Calculations on the Zn-vacancy pair (Zn_Ga–V_Ga) in hexagonal GaN (charge -1, spin 3/2, about C1 symmetry, nucleus: N with 3 Ga at 1.93 Å, 3.54 Å from the atom with the most spin) with HSE yield a principal component of A(¹⁴N) with the smallest absolute value of -0.17 MHz, an intermediate-magnitude principal value of the ¹⁴N hyperfine tensor of -0.21 MHz, a principal ¹⁴N hyperfine coupling constant of largest magnitude of 36.7 MHz and a core-polarization contribution to the ¹⁴N isotropic hyperfine coupling constant of -12.5 MHz.

Calculations on substitutional Mg on the B site (Mg_B) in c-BN (charge +1, spin 1, about C3v symmetry, nucleus: N with 3 B at 1.51 to 1.53 Å and 1 Mg at 1.85 Å, with the most spin, mean of 3 alike) with HSE (remark: probably depends on the cell's size) yield a principal component of A(¹⁴N) with the smallest absolute value of -1.91 MHz, an intermediate-magnitude principal value of the ¹⁴N hyperfine tensor of -2.55 MHz, a principal ¹⁴N hyperfine coupling constant of largest magnitude of 23.0 MHz and a core-polarization contribution to the ¹⁴N isotropic hyperfine coupling constant of -8.69 MHz.

Calculations on the Ga-vacancy pair (Ga_Al–V_N) in wurtzite AlN (No. 186) (charge +2, spin 1/2, about Cs symmetry, nucleus: N with 4 Al at 1.84 to 1.92 Å, 3.71 Å from the atom with the most spin, mean of 2 alike) with HSE yield a principal component of A(¹⁴N) with the smallest absolute value of 3.21 MHz, an intermediate-magnitude principal value of the ¹⁴N hyperfine tensor of 3.27 MHz, a principal ¹⁴N hyperfine coupling constant of largest magnitude of 7.97 MHz and a core-polarization contribution to the ¹⁴N isotropic hyperfine coupling constant of -1.40 MHz.

Calculations on substitutional Cd on the Si site (Cd_Si) in beta-Si3N4 (charge 0, spin 1, about Cs symmetry, nucleus: N with 2 Si at 1.73 Å and 1 Cd at 2.10 Å, with the most spin) with HSE yield a principal component of A(¹⁴N) with the smallest absolute value of -4.76 MHz, an intermediate-magnitude principal value of the ¹⁴N hyperfine tensor of -5.28 MHz, a principal ¹⁴N hyperfine coupling constant of largest magnitude of 49.0 MHz and a core-polarization contribution to the ¹⁴N isotropic hyperfine coupling constant of -18.0 MHz.